| compound | space group | functional | lowest zone-center optical phonon frequency (negative if imaginary) [cm^-1] |
|---|---|---|---|
| TaMoN2 | P3m1 | PET-OMAD-S (machine-learned potential) | 52.59 |